Computed values

With r2SCAN meta-GGA, we obtain for a neutral tantalum vacancy (next to 3 C and 3 N) in Ta5C2N3 in P-6m2, No. 187 (40 atoms per supercell) a DOS within ~0.4 eV of EF of 0.383 states/eV per atom.